{"formula": "intergranular diffusion of Ca along the Σ5 (210)[001] symmetrical tilt boundary in fcc Rh", "xc": "PBEsol", "remark": "the same calculation in r2SCAN missed its lab check; may depend on the cell's width", "Ca interstitial(cy) migration barrier along [001] [eV]": 2.41, "Ca interstitial(cy) migration barrier along [1-20] [eV]": 2.66}